1. orthorhombic AgInTe2 (Amm2, No. 38): DFT (r2SCAN) ρ 5.788 g/cm³, mean nearest-neighbor separation 2.777 Å, a-axis lattice constant 9.219 Å, cell length b 9.177 Å, c-axis lattice parameter 12.96 Å, mean In-site bond distance (CN = 4) 2.860 Å; vs experiment: AgInTe2 (chalcopyrite, I-42d): density 6.12 g/cm³ (X-ray)